{"formula": "pristine (-111) facet of m-HfO2", "case": "N atom (bonded to N and O) of intact adsorbed N2O, coverage 0.76 per nm²", "xc": "r²SCAN ΔSCF on r²SCAN+rVV10 geometries", "remark": "not checked against measurements", "initial-state part of the N 1s shift (relative to N bonded to N and O in gaseous N2O) [eV]": 0.80}
{"formula": "O/TiN(111) (1 ML in bulk-continuation N sites, 1/3 of the O present as OH)", "case": "N atom (in C4H12N, which has no bond to the surface; bonded to 3 H and C; donating 2 H bonds to O) of reacted BuNH2 (turned into C4H12N (with H from the slab, with no bond to the surface)), coverage 1.08 per nm²", "xc": "r²SCAN ΔSCF on r²SCAN+rVV10 geometries", "remark": "not checked against measurements; an idealized termination; other products may be lower", "initial-state part of the N 1s shift (relative to N bonded to 2 H and C in gaseous BuNH2, after adding the adsorbate-free surface's work function) [eV]": 3.21}